Calculated properties

With GGA-PBEsol, we obtain for KNp2Te6 (No. 71) a DOS within ~0.2 eV of E_F of 1.742 states/eV per atom and a spin polarisation of the electronic states near the Fermi level of 91.72 %. With B3LYP, we obtain for C2H4N4 (No. 9) a calculated VBM–CBM gap of 6.8 eV. With LDA, we obtain for Fe2RuB3 (No. 155) (remark: doubtful: it includes the strain energy of another functional's geometry) a ΔE_f of -0.3 eV per atom. With PBEsol+DMFT, we obtain for Nb2MnFeIr2Al2 (P-4m2) a largest lasting magnetic moment of any d shell in the paramagnetic regime of 1.045 μ_B, a largest instantaneous d-shell magnetic moment of 1.899 μ_B and a quasiparticle mass enhancement of 2.505. Calculations on a sheet of Sn2SeTe (-1% biaxial strain in its plane) with GGA-PBEsol yield a valence band maximum below the vacuum level of 3.9 eV. Calculations on TaNi2B4 (No. 71) (at a pressure of 3 GPa) with HSE03 yield an atomic volume of 8 Å^3/atom. Calculations on Hf3TiFe8 (R3m) (+0.75% biaxial strain in the (10-10) plane) with GGA-PBEsol (remark: doubtful) yield an atomic volume of 13 Å^3/atom. With HSE06, we obtain for CaAuZn2Ga (No. 107) a ΔE_f of -0.4 eV per atom. With TASK, we obtain for Kr (No. 225) (at a pressure of 3 GPa) (remark: doubtful) a reciprocal of the direction-averaged inverse hole effective mass of 1.528 m₀. Calculations on MgSiBi2 (No. 123) with GGA-PBEsol yield a calculated VBM–CBM gap of 0.0 eV. With HSE12, we obtain for AuPd2CuSn2 (P3m1) (+1% uniaxial strain along [1-100], other dimensions held) a DOS within ~0.2 eV of E_F of 0.233 states/eV per atom, a total energy per atom referenced to zero strain of 1.014 meV per atom and a stress along the uniaxial loading direction (positive for tension) of 1.813 GPa. Calculations on HfSn4Se10 (No. 164) (under biaxial strain of +1% in the (0001) plane) with r²SCAN+D3(BJ) yield an atomic volume of 26 Å^3/atom. Calculations on AgPtCuAl5 (P4mm) with OFR2 yield a calculated VBM–CBM gap of 0.0 eV. Calculations on BaLaFeHfO6 (No. 82) with GGA-PBEsol (remark: not the ground state) yield a magnetic moment per atom of 0.5 μ_B/atom. With TM, we obtain for Ta2AgO6 (No. 2) (remark: doubtful: it includes the strain energy of another functional's geometry) a ΔE_f of -2.2 eV per atom. Calculations on Ba3Ta2CrO9 (No. 164) (uniaxially strained by +1% along [0001]) with r²SCAN-L yield a DOS within ~0.4 eV of E_F of 0.151 states/eV per atom, a spin polarisation of the electronic states near the Fermi level of -69.54 % and a largest on-site spin moment of 2.364 μ_B. With SevenNet-l3i5 (machine-learned potential), we obtain for ZrTiIr4Cu2 (No. 123) (remark: doubtful: it relaxed to a cell whose proportions differ from the given one's by over 8%) an atomic volume of 15 Å^3/atom. Calculations on InGeSb (No. 186) with r²SCAN yield a mass per unit volume of 6.466 g/cc, an average nearest-neighbor distance of 2.859 Å, an a of 4.090 Å, a unit cell dimension c of 10.96 Å and an average of the 6 shortest interatomic distances from the Ge site of 2.896 Å. With r²SCAN, we obtain for Ti2FePd9 (No. 123) (shear strain of +1.5% between the [001] and [100] directions) a DOS within ~0.4 eV of E_F of 0.476 states/eV per atom, a spin polarisation of the electronic states near the Fermi level of -19.12 % and a largest on-site spin moment of 3.568 μ_B. Calculations on BaAgGa6 (No. 123) with SOGGA11 yield a calculated VBM–CBM gap of 0.0 eV. Calculations on BaAg2ZnPb (No. 44) with PET-MAD-S 1.6 (machine-learned potential) yield an atomic volume of 26 Å^3/atom. Calculations on Cd2BiPSe6 (No. 36) with r²SCAN (remark: doubtful) yield a reciprocal of the direction-averaged inverse hole effective mass of 0.591 m₀. With r²SCAN, we obtain for SrBPO5 (No. 154) (lattice fixed to that of BaBPO5) an E_onset (α = 10 μm⁻¹) of 7.689 eV, a reflectivity R(λ = 589 nm) of 5.865 %, an index of refraction at 589 nm of 1.639, a 589 nm extinction coefficient of 0.000, an index of refraction at 193 nm of 1.843 and a 193 nm extinction coefficient of 0.004. With rVV10, we obtain for C32H34N2O2S2 (No. 2) (at a pressure of 4.5 GPa) (remark: doubtful: the cell isn't fully relaxed) an electron effective mass m* of 1.59 m₀.